| Formula | Symmetry | Functional | Bulk modulus [GPa] |
|---|---|---|---|
| trigonal Sn₇Ge₃PbSi | P3m1 | DFT (PBEsol) | 47 |
| tetragonal InAl₄Sb₃As₂ | I4̄m2 | PET-OMAD-S (machine-learned potential) | 54 |